- amorphous In-Ga-Zn oxide (In:Ga:Zn = 2:2:1), In atom (bonded to 6 O at 2.03 to 2.42 Å), defect-free, quenched sample 8: r²SCAN with semicore states (remark: such values missed their lab check, which had only other elements; a learned potential made the glass) quadrupole coupling constant C_Q of ¹¹⁵In -334 MHz
- gas-phase dissociative electron attachment e⁻ + GeMe3(CH2Ph) → GeMe3 + CH2Ph⁻: ωB97M-V//ωB97X-D3(BJ) (remark: not checked against measurements) thermochemical threshold Eth(0 K) 2.12 eV
- gas-phase reaction TiCl2(NMe2)2 → TiCl2(NMe2) + NMe2: ωB97M-V//PBE0-D3(BJ) (remark: not checked against measurements; unsure, as CCSD(T) disagrees) BDE at 298 K 290.4 kJ mol⁻¹, ΔrG (298 K, 1 bar) 235 kJ mol⁻¹, ΔrG (500 K, 1 bar) 197 kJ mol⁻¹, ΔrG (700 K, 1 bar) 160 kJ mol⁻¹
- RuOF₄_ads on ruthenium (0001): rev-vdW-DF2 (remark: this method missed its lab check) chemisorption or physisorption energy (negative if bound) -4.61 eV, ΔE_form (ref. Ru(s), HF(g), H₂O(g), H₂(g)) 0.11 eV
- NH₂/NH-terminated amorphous Si₃N₄ (4.3 NH₂/nm², 4.3 NH/nm²), aniline adsorbed, 1.16 nm² cell: HSE06-D3(BJ)//r²SCAN+rVV10 (remark: not checked against measurements; one patch of a glass that a learned potential made; the reference surface relaxed to a lower form; the slab has a lower form) non-dissociative adsorption energy (negative if bound) -0.98 eV
- gas-phase ion-pair formation e⁻ + SnHEt2 → SnEt2⁺ + H⁻ + e⁻: ωB97M-V//ωB97X-D3(BJ) (remark: not checked against measurements) thermochemical threshold Eth(0 K) 8.60 eV
- cubic diamond (carbon), substitutional nitrogen (NC), neutral, 1 unpaired electron, 1e20 defects/cm³: r²SCAN + T-matrix and Boltzmann transport (remark: this method missed its lab check; leaves out scattering by the defect's spin or reorientation) lattice thermal conductivity at room temperature with a boundary scattering length of 20 nm 69.1 W/mK, lattice thermal conductivity at room temperature with a boundary scattering length of 100 nm 218 W/mK, lattice thermal conductivity at room temperature with a boundary scattering length of 1000 nm 557 W/mK
- α-cristobalite SiO2(101) with 4.9 single silanols per nm², Si atom (in ClH2Si; bonded to 2 H and Cl, and to O of the surface) of the adsorbed product of the step O-SiMe3* + SiH2Cl2 → O-SiH2Cl* + SiMe3Cl (earlier: SiMe3(NMe2) binds at O-H and loses NMe2 as HNMe2), coverage 0.61 per nm²: r²SCAN on r²SCAN+rVV10 geometries (remark: the product may have lower forms) net Bader charge of the silicon atom in the ground state 2.86 e, net Bader charge of the core-ionized silicon atom, core-hole charge included 2.38 e, adsorbate's uptake of Bader electrons in response to core ionisation (overstates the charge transfer) 0.23
- C2H4 adsorbed on fluorinated monoclinic HfO2(-111), with 18.3 F per nm², coverage 0.76 per nm², intact: HSE06-D3//r²SCAN+rVV10 (remark: not checked against measurements; the surface is metastable, as it has a lower form) E_slab+ads − E_slab − E_ads,free -0.48 eV
- an O vacancy in amorphous In-Ga oxide (In:Ga = 3:1), Fermi level at the conduction band minimum, against ½O2: DFT (r2SCAN) (remark: a learned potential made the glass; not checked against measurements; some of its traps are shallow in r2SCAN, and may ionise in a larger cell) formation energy standard deviation among defect sites, charge 0 0.39 eV
- HfO₂ (polar orthorhombic Pca2₁) doped with Mg on 9.38% of the cation sublattice and charge-balanced by vacancies on 4.69% of O sites, stress-free, one quasi-random Hf29Mg3O61 cell, single domain, axis 1 the long one and 3 along the polarization as counted from fluorite: DFT (LDA) (remark: not checked against measurements; uncertain, as one strain is very soft) piezoelectric modulus d31 24.5 pm/V, piezoelectric modulus d32 -12.6 pm/V, piezoelectric modulus d15 37.2 pm/V, piezoelectric modulus d24 42.1 pm/V
- 2H-MoTe2 (P63/mmc), O on Te's site: hybrid DFT (HSE06) (remark: this charge state isn't settled) shortest O–Mo separation, defect charge -1 2.04 Å, Δr(O) from the lattice site, q = -1 0.83 Å
- HCHO_ads on molybdenum (110): rev-vdW-DF2 (remark: this method missed its lab check) chemisorption or physisorption energy (negative if bound) -2.39 eV, ΔEf (vs. CH₄(g), H₂O(g), H₂(g)) -0.06 eV
- slab model of the tetragonal ZrO₂ (101) surface (P42/nmc, free-standing, 8 cation layers), indexed on a 3.6 × 3.6 × 5.2 Å cell, with 4 × (O replaced by 2 F) on each face per 45 Å² cell: r²SCAN on r²SCAN+rVV10 geometries (remark: not checked against measurements; it may have no barrier to the lower form; only metastable) γ_surf (mean of both faces, relative to the crystal and free HF and H2O at 0 K) -1.11 J m⁻², excess energy over the bulk monoclinic (P21/c) polymorph and free HF and H₂O molecules at 0 K -117.7 meV per cation, E(products) − E(reactants) per O replaced by 2 F when the clean slab reacts with HF and liberates H₂O -1.669 eV, abs. face-to-face vacuum-level offset 0.03 eV
- aluminum–potassium neutral-atom pair in isolation, lowest electronic state found, classical scattering by the repulsive part of the potential, by centre-of-mass energy: scalar-relativistic PBE0 (remark: not checked against measurements) momentum-transfer cross section at 100 eV 3.36 Å², momentum-transfer cross section at 300 eV 1.72 Å², momentum-transfer cross section at 1000 eV 0.748 Å², momentum-transfer cross section at 3000 eV 0.315 Å²
- IGZO (No. 10), zinc-on-gallium antisite defect complexed with a zinc-on-gallium antisite defect (ZnGa–ZnGa), with its cations ordered, in its lowest form at each charge: DD-r²SCAN (remark: the supercell may bias an open shell's anisotropy; not checked against measurements) lowest principal value of the force dipole tensor at defect charge q = 0 (positive when it dilates the crystal) 8.2 eV, middle principal value of the elastic dipole tensor Pij at q = 0 (positive = expands the crystal) 8.5 eV, maximum eigenvalue of the elastic dipole tensor Pij for q = 0 (positive = expansive) 10.6 eV
- tetragonal (P42/nmc) Hf0.5Zr0.5O2 with Gd on 6.25% of the cation sites and compensating vacancies on 1.56% of the O sites, clamped to the polar phase's (001) plane at 0% biaxial strain, in its own lowest orientation, one quasi-random Hf15Zr15Gd2O63 cell: r²SCAN+rVV10 (remark: not checked against measurements) smallest pseudocubic lattice constant 5.058 Å, pseudocubic lattice parameter bpc, with apc ≤ bpc ≤ cpc 5.098 Å, max(apc, bpc, cpc) 5.269 Å
- rutile magnesium fluoride, interstitial aluminum atom (Alᵢ): r²SCAN with HSE06 band edges (remark: a lower state may be missing; an unsure finite-size correction; such peaks were too low in GaN) luminescence band maximum for radiative capture of a hole by the defect with charge +1 4.20 eV
- gas-phase dissociation ZrMe2⁺ → ZrMe + CH3⁺: ωB97M-V//ωB97X-D3(BJ) (remark: not checked against measurements; a ground state's spin is unsure) 0 K dissociation energy 6.54 eV
- wurtzite-structure GaN with 8.33% of its cation sites occupied by B, (0001) film at -3% biaxial strain, one quasi-random Ga44B4N48 cell, single domain: DFT (LDA) (remark: not checked against measurements; functionals disagree widely) e33 0.29 C/m²
- 4H-silicon carbide (No. 186), chlorine substituting for carbon complexed with a silicon-site vacancy (ClC–VSi), 4H polytype, charge +1, spin 1, on the hexagonal site of Si and the quasi-cubic site of C, about Cs symmetry, nucleus: Si with 4 C at 1.83 to 1.91 Å, 3.18 Å from the atom with the most spin, mean of 2 alike: DD-PBE0 on HSE06 geometries Voronoi atomic spin population ρ 0.005 electrons
- the gas-phase reaction [LaI3]2 → 2 LaI3: ωB97M-V//PBE0-D3(BJ) in PySCF (remark: not checked against measurements) dissociation enthalpy (T = 298 K) 207.6 kJ mol⁻¹
- 180° domain wall on (100) in ferroelectric orthorhombic Pca2_1 HfO₂ with H substituted for O at the wall, with the tetragonal pattern reversed and the polar layers in register, charge +1, defect at (0.25, 0.75, 0.25) of the non-polar parent's cell, 3-fold O site, one defect per 51 Å² of wall, wall moving with oxygen crossing the cation plane: LDA on r²SCAN+rVV10 geometries (remark: not checked against measurements; the wall slides freely from some places; uncorrected for its images' field, which can attract the wall) highest overall energy barrier for domain-wall motion past the defect in the easier direction 0.519 eV, highest overall energy barrier for domain-wall motion past the defect in the harder direction 0.534 eV
- aqueous conversion of [RuO(HO2)(O2)(OH)(H2O)] (trigonal bipyramidal, triplet, ligand bound by 2 O, protonated at O) to [RuO(HO2)2(OH)2] (trigonal bipyramidal, singlet, ligand bound by 2 O, protonated at O ×2), balanced by liquid water; ligand, in any protonation state: peroxide: r²SCAN-D4/SMD//B3LYP-D4 with no outer waters (remark: not checked against measurements; a ligand is largely a radical, so the oxidation state is only formal) standard ΔG at 25 °C -21.0 kJ mol⁻¹